formula; space group; functional; Young's modulus E [GPa]
AgCuCdSnSe4; I-4; r2SCAN+rVV10; 43